homonuclear pair of neutral cesium atoms in isolation, lowest state identified, spin-unrestricted SCF / scalar-relativistic MP2 (remark: unlike r2SCAN's) / number of unpaired electrons (n_α − n_β) at r = 0.9 Å 2
OH-terminated amorphous SiO2 (4.1 OH nm⁻²), reaction O-H* + Hf(NO3)4 → O-Hf(NO3)3* + HNO3 at a full inhibitor layer of bis(dimethylamino)dimethylsilane (bound by SiMe2(NMe2)2 + H* → SiC4H12N* + C2H7N; 2.1 per nm²), less one molecule per cell,, slab cell with a surface area of 1.45 nm² / r²SCAN+rVV10 (remark: one patch of a glass that a learned potential made; the reference layer relaxed to a lower form; the slab has a lower form) / net Bader charge of the reacting H atom at the TS 0.64 e / net Bader charge of the reacting Hf atom at the TS 2.73 e
a-InGaZnO4, In atom (neighbours O at 2.10, 2.11, 2.13 and 2.33 Å; H at 1.81 Å; nearest metal Ga at 2.91 Å; 1.81 Å from the defect) at interstitial H (charge -1; as H on metal; nearest metals In at 1.8 Å, In at 2.0 Å, Ga at 3.0 Å, Ga at 3.0 Å and In at 3.1 Å) / HSE06 on r²SCAN geometries (remark: such values missed their lab check, which had only other elements; a learned potential made the glass; usually not the lowest form at this charge; includes a lasting rearrangement of the glass) / indium-115 quadrupolar coupling C_Q -176 MHz / EFG asymmetry parameter η 0.55
wurtzite AlN with Sc on 37.5% of the cation sites, stress-free, one quasi-random Al30Sc18N48 cell, single domain / HSE06 / stiffness coefficient C11 307 GPa / stiffness coefficient C12 148 GPa / stiffness coefficient C13 137 GPa / stiffness coefficient C33 191 GPa / stiffness coefficient C44 103 GPa
interstitial O2 in an amorphous In–Ga–Zn oxide with atomic ratio In:Ga:Zn = 4:1:1, void-adjacent site where it sits as triplet O2 in charge state 0, neither O bonded to a metal, E_F at the CBM, relative to O2 gas / r²SCAN (remark: a learned potential made the glass; not checked against measurements, and a related check on crystals missed; without dispersion; one site in one model) / defect formation energy E^f[X^q] for q = 0 0.80 eV / defect formation energy E^f[X^q] for q = -1 0.52 eV / defect formation energy E^f[X^q] for q = -2 -0.01 eV
reaction Sc(NH2)(g) → Sc(g) + NH2(g) / r²SCAN-D4//ωB97X-D3(BJ) (remark: not checked against measurements) / 0 K bond dissociation energy 3.80 eV
the reactant complex of the gas-phase reaction HfCpCl3 + Si(NH2)(OSiH3)3 → Hf(NHSi(OSiH3)3)Cl3 + CpH, singlet; second reactant: a molecular model of an amino group on oxide; surface modeled: silicon oxynitride / ωB97X-D3(BJ) / Hf-C bond length (bond that breaks during the reaction) 2.49 Å / Mayer bond order (MBO) of the Hf–C bond cleaved during the reaction 1.91 / H-N bond length (bond that breaks during the reaction) 1.01 Å / Mayer bond order (MBO) of the H–N bond cleaved during the reaction 0.88 / Hf–N distance (bond formed in the reaction) 2.39 Å / Mayer bond index of the Hf-N bond that the reaction creates 0.51
aqueous cleavage of the In-O bond of In(OH)2(H2O)-OGa(OH)2(H2O) (a cluster model of an oxide of In, Ga, Zn or Sn, such as IGZO or ITO) by HF, 3 additional explicit water molecules, 1 M etchant, pathway in which the metal first binds the incoming group / ωB97M-V/SMD//B3LYP-D4 (remark: this method missed its lab check; the change with temperature is unreliable; the metal has fewer neighbors than in many solids, so may react far more easily than its film; the metal may hold too few waters; ωB97M-V's barriers on metals are below measured ones; forms with a further bridge, which can be much lower, were left out) / Gibbs energy of activation at 80 °C taken as the largest increase from the reactants or any preceding minimum 43.0 kJ/mol / log10 k (Eyring, per bond, k in s⁻¹, 80 °C, 1 M etchant) 6.5
amorphous Si3N4 with surface densities of 4.3 NH2 and 4.3 NH per nm², MoO2Cl2 adsorbed on a full inhibitor layer of acetic acid (bound by AcOH + NH2* → C2H3O2* + NH3; 4.3 per nm²), less one molecule per cell,, slab cell with a surface area of 1.16 nm² / r²SCAN+rVV10 (remark: not checked against measurements; one patch of a glass that a learned potential made; the slab has a lower form) / molecular ΔE_ads (negative for binding) -1.32 eV
the gas-phase reaction Rh(MeCp)(chd) → Rh(MeCp) + chd, chd: 1,3-cyclohexadiene / a collision-limit estimate on ωB97M(2)//PBE0-D3(BJ) with Lindemann falloff (remark: not checked against measurements; the products need a change of spin) / log10(k_max / s⁻¹) at 300 °C in 100 Pa N2, with k_max an upper bound on the rate constant -13.5
regular network In-O bond near the interface of a-InGaZnO4 with an a-Al2O3 overlayer, 2.0 Å into the amorphous InGaZnO4 from interface 1, total charge 0, reaction: among the atoms of In-O + HF, a step that breaks In-O, In-O, In-O, In-O, Zn-O, O-Al and O-H and forms In-O, In-O, In-F, In-O, O-Al, O-Al and O-H / HSE06 (remark: one path at one site in one model; may include a change elsewhere in the stack; not checked against measurements) / initial-state energy relative to the isolated neutral site and gas-phase HF -0.66 eV / energy of the final state with respect to the neutral site plus free HF -1.25 eV
wurtzite gallium nitride (space group P6_3mc), substitutional iron on the gallium site, charge 0, spin 5/2, about C3v symmetry, nucleus: N with 3 Ga at 1.94 to 1.95 Å and 1 Fe at 1.96 Å, 1.96 Å from the atom with the most spin, mean of 3 alike / DD-PBE0 on HSE06 geometries / a_iso(¹⁴N) 4.63 MHz / b(¹⁴N) in A∥ = a + 2b 1.02 MHz / ¹⁴N NQCC -0.77 MHz / spin density integrated over the atom's Voronoi cell 0.173 electrons
Ge-doped stepped Ru(10-15) (one dopant atom on the Ru site 2.3 Å below the surface) / rev-vdW-DF2 / vertical position of Ge above the clean surface's outermost atoms -2.36 Å / off-centre displacement of the germanium atom 0.07 Å / shortest Ge–Ru distance 2.55 Å / Bader net atomic charge Q(Ge) 0.35 e / maximum relaxation distance of any host atom 0.10 Å
gas-phase reaction Si(NH2)3(NMe2) → Si(NH2)2(NMe2) + NH2 / CCSD(T)//PBE0-D3(BJ) (remark: not checked against measurements) / bond dissociation energy at 298 K (as an enthalpy) 470.8 kJ/mol
aqueous cleavage of the Si-H bond of Si(SiH3)(NH2)(OH)-H (a cluster model of silicon with nitrogen) by HF2⁻, microsolvated by 3 extra waters, 1 mol/L etchant, associative route, not the most favorable path found / r²SCAN-D4/SMD//B3LYP-D4 (remark: this method missed its lab check) / Gibbs energy of activation at 25 °C taken as the largest increase from the reactants or any preceding minimum 73.9 kJ/mol
clean Co(0001), Cl atom (bonded to 3 Co of the surface; one of 2 alike) of reacted Cl2 (split into 2 × Cl (on Co)), at a coverage of 1.19/nm² / r²SCAN on r²SCAN+rVV10 geometries (remark: other products may be lower) / ground-state QTAIM charge of Cl -0.54 e / Cl Bader charge (core-hole state, incl. hole charge) -0.04 e / Bader electrons gained by the adsorbate upon core-hole creation (overestimates the charge transfer) 0.53